DFT results

Sc2PBi [P63/mmc] by vdW-DF2 -> average DOS within approximately ±0.4 eV of the Fermi level 0.491 states/eV per atom
CuCr2O4 [Fd-3m, cubic], Ni dopant on a Cr site, 25% Ni by DFT (PBEsol) -> average DOS within approximately ±0.4 eV of the Fermi level 0.573 states/eV per atom, spin polarization near EF 87.20 %, total spin magnetic moment of the cell 8 μ_B, maximum site-projected spin moment 2.178 μ_B